Simulation summary

PBEsol on HSE06 geometries predicts that a N interstitial in wurtzite GaN (space group P6_3mc) (charge +1, spin 1, about Cs symmetry, nucleus: Ga with 4 N at 1.90 to 1.96 Å, 1.96 Å from the atom with the most spin) has a quadrupole coupling eQVzz/h of ⁶⁹Ga of 41.6 MHz and a net spin on the atom (in its Voronoi cell) of 0.039 electrons.